DFT results

NaAgMn2Br6 (space group R3) by r2SCAN+U+rVV10 => Nv at room temperature 1.2e+20 cm⁻³, energy separation to the next valence band of the same spin 0.00 eV, E_VBM − E_VBM(opposite spin) 0.04 eV
MnGa₂MoO₆ (space group C2/c) by r2SCAN+U => theoretical band gap Eg 1.44 eV
Au₂Cl₁₃ (space group P1̄) by r2SCAN+rVV10 => Fermi-level density of states g(EF) in the presence of SOC 0.36 per eV per atom
ThB₄ (thorium tetraboride) (space group P4/mbm) by r²SCAN => 400–700 nm absorption cross section per volume of a sphere in water in the small-particle limit 18 μm²/μm³, 700–1350 nm absorption cross section per volume of a sphere in water in the small-particle limit 7.9 μm²/μm³
Y₂Ir₄Ga₃Ge (space group P4̄m2) by r²SCAN => unscreened intraband plasma energy 4.11 eV, minimum unscreened plasma energy over polarizations 3.07 eV, energy of the lowest plasmon mode 15.31 eV, plasmonic quality factor −ε1/ε2 at 633 nm 0.06, total solar absorptance of an opaque surface 42 %, luminous transmittance T_lum for a 10 nm thin film 24 %
CrTi₆S₁₂ (space group C2/m) by r²SCAN => theoretical band gap Eg 0.00 eV
Ti₆FeIr (space group I4/mmm) by r²SCAN => mean Bader basin volume V_Bader of Ti 13.9 Å³, mean Bader basin volume V_Bader of Fe 16.8 Å³, mean Bader basin volume V_Bader of Ir 24.8 Å³
Na₂Sn₂Ge₂O₇ (space group P3̄) by r²SCAN => linear pressure coefficient of Eg -74.4 meV/GPa, theoretical dE_g/d ln V 3.79 eV, theoretical derivative of the smallest direct gap with respect to ln V 1.41 eV, hydrostatic bulk modulus 50.9 GPa
Ba₃Ga₂As₄ (space group C2/m) by r2SCAN+rVV10 => C11 44.9 GPa, C12 25.5 GPa, C13 23.7 GPa, C22 70.1 GPa, C23 13.3 GPa, C33 86.7 GPa
Mg3Ir2In2 (space group R-3m) by r²SCAN => mean Bader basin volume V_Bader of Mg 6.3 Å³, mean Bader basin volume V_Bader of Ir 34.4 Å³, mean Bader basin volume V_Bader of In 21.6 Å³
CoPdPt₂ (space group R3m) by r²SCAN => theoretical band gap including spin-orbit coupling 0.00 eV
NaTl₃In₂Cl₆ (space group C2/m) by r2SCAN + SOC => valence-band spin-splitting energy 0.00 meV, spin-splitting coefficient αVB 0.00 eV Å, spin splitting ΔCB 0.00 meV, k-linear conduction-band spin-splitting coefficient 0.00 eV Å
Ti4Fe5Al (space group P4/mmm) by r²SCAN => mean atomic volume 12.4 Å3/atom
Tl₂B₂Se₇ (space group C2/c) by r2SCAN+rVV10 shifted to the HSE06 gap => refractive index at 589 nm for light polarized along b 2.88, n(589 nm) at 22° from c 2.93, refractive index for 589 nm light polarised at an angle of 51° to the a-axis 3.36
AuZnSn₂ (space group R3m) by r²SCAN => electronic density of states at the Fermi level N(EF) 0.40 per eV per atom
In₃Ga₂Sn₄ (space group C2/c) by r²SCAN => EFG Vzz (Ga) -4.06 ×10²¹ V/m², electric field gradient asymmetry η at the gallium nucleus 0.77, unsigned quadrupole coupling constant (QCC) of Ga 16.8 MHz, position of the highest-frequency peak in the gallium NQR spectrum 9.18 MHz